Simulation summary

Q: What does BLYP give for K4Pd2SO5 (No. 8) (remark: doubtful: it includes the strain energy of another functional's geometry)?
A: The mixing enthalpy with respect to C2/m K2PdO3 and C2/m K2PdS3 is 52.79 meV/atom.